- InGa3S2Se4 (P1): hybrid DFT (HSE06) mean separation ⟨d⟩ between indium and its 4 closest neighbors 2.563 angstrom